Calculated properties

Y5ScP6 in C2/m by r2SCAN → unscreened intraband plasma energy 1.88 eV, lowest plasmon excitation energy 16.52 eV, total solar absorptance of an opaque surface 62 %, T$_{vis}$ of a 10 nm film 40 %, spectral extent of optical hyperbolicity 0.00 eV, mean interband ε″ (800–2500 nm) 6.6
MnFe$_2$(PO$_4$)$_2$·2H$_2$O in P$\bar{1}$, #2 by r2SCAN+U → largest on-site spin moment (sphere-integrated) 4.25 Bohr magnetons
Y$_2$MnIr$_3$ in P6$_3$/mmc, #194 by r2SCAN → magnitude of the Mn spin magnetic moment with spin-orbit coupling 3.47 Bohr magnetons
CsHPO$_3$F in P$\bar{1}$, #2 by r2SCAN → shear elastic modulus 6.5 GPa, modulus of elasticity 17.3 GPa, transverse contraction ratio 0.33, mass per unit volume 3.38 g/cm3, bulk modulus 15.6 GPa, elastic anisotropy index Aᵁ 1.2
Ba$_3$Si$_6$O$_{12}$N$_2$ in P$\bar{3}$, #147 by HSE06 → calculated smallest direct gap 6.61 eV, calculated E$_g$ (with SOC) 6.35 eV [lab value: optical gap = 5.25 eV (powder, Tauc plot with exponent 1/2, diffuse reflectance)]
Hf$_4$GaC$_2$S in P$\bar{6}$m2, #187 by r2SCAN → 5d orbital population per Hf atom (occupied states) 2.9, occupied Hf 5d band centre relative to E$_F$ -3.47 eV, 4s orbital population per Ga atom (occupied states) 1.2, occupied Ga 4s band centre relative to E$_F$ -5.95 eV, 4p orbital population per Ga atom (occupied states) 2.2, occupied Ga 4p band centre relative to E$_F$ -2.18 eV
Ni3Au2In2 in R-3m by r2SCAN → optical absorption per unit volume of a small spherical particle in water between 400 and 700 nm 21 μm²/μm³, optical absorption per unit volume of a small spherical particle in water between 700 and 1350 nm 5.9 μm²/μm³
Bi$_2$ZnF$_{11}$ in Ibam, #72 by r2SCAN → NN Zn–F separation 1.95 Å, NN Bi–F separation 2.03 Å
Ba3Au4As4 in C2/m by r2SCAN+rVV10 → NN Au–As separation 2.57 Å, minimum As–As interatomic distance 2.58 Å, NN Ba–Au separation 3.24 Å
TaCo$_9$Al$_2$ in P4/mmm, #123 by r2SCAN → average volume per atom 11.7 Å³/atom
GdCd2 in P6/mmm by r2SCAN (remark: metallic, and in good metals electrons carry most of the heat) → Pugh's ratio B/G 1.88, longitudinal elastic wave velocity (v$_l$) 3.40 km s⁻¹, transverse speed of sound 1.89 km s⁻¹, mean sound velocity v$_m$ 2.11 km s⁻¹, Debye temperature (Θ$_D$) 216 K, κ$_{min}$ 0.47 W/(m K)
C$_{24}$H$_{32}$FeN$_2$O$_{10}$ in P$\bar{1}$, #2 by r2SCAN+rVV10 → magnetic moment at the Fe site 3.55 Bohr magnetons